Calculated properties

At the r2SCAN-D4//ωB97X-D3(BJ) level, the gas-phase dissociative electron attachment e⁻ + SnMe3Br → SnMe3⁻ + Br (remark: not checked against measurements) shows a reaction threshold energy from thermochemistry at 0 K of 2.18 eV.

At the B2GP-PLYP-D3(BJ)//ωB97X-D3(BJ) level, the gas-phase dissociative ionization e⁻ + SnMe4 → SnMe3 + CH3⁺ + 2 e⁻ (remark: not checked against measurements) shows a reaction threshold energy from thermochemistry at 0 K of 12.70 eV.

At the B2GP-PLYP-D3(BJ)//ωB97X-D3(BJ) level, the gas-phase dissociative ionization e⁻ + PhNHMe → Ph⁺ + NHMe + 2 e⁻ (parent molecule: N-methylaniline) (remark: this method's mean absolute error is over its lab check's limit) shows a reaction threshold energy from thermochemistry at 0 K of 12.43 eV.

At the B2GP-PLYP-D3(BJ)//ωB97X-D3(BJ) level, electron-impact ion-pair formation from gas-phase Mo(CO)(PH3) producing Mo(PH3)⁻ and CO⁺ (remark: not checked against measurements; a ground state's spin is unsure; the neutral has a lower form) shows a reaction threshold energy from thermochemistry at 0 K of 15.45 eV.

According to ωB97M-V//ωB97X-D3(BJ), the gas-phase dissociative ionization e⁻ + Hf(tBu)Cl3 → HfCl3⁺ + tBu + 2 e⁻ (remark: not checked against measurements) has a reaction threshold energy from thermochemistry at 0 K of 10.77 eV.

At the B2GP-PLYP-D3(BJ)//ωB97X-D3(BJ) level, the dissociative (e,2e) ionization of gas-phase AsH2(NH2) to NH2⁺ and neutral AsH2 (remark: not checked against measurements) shows a reaction threshold energy from thermochemistry at 0 K of 13.73 eV.

According to r2SCAN-D4//ωB97X-D3(BJ), the RuO2(OH)⁺ + OH⁻ channel in the electron-impact ion-pair dissociation of gas-phase RuO2(OH)2 (remark: not checked against measurements) has a reaction threshold energy from thermochemistry at 0 K of 11.26 eV.

At the r2SCAN-D4//ωB97X-D3(BJ) level, the gas-phase ion-pair formation e⁻ + RuMe3 → RuMe2⁺ + CH3⁻ + e⁻ (remark: not checked against measurements) shows a reaction threshold energy from thermochemistry at 0 K of 9.75 eV.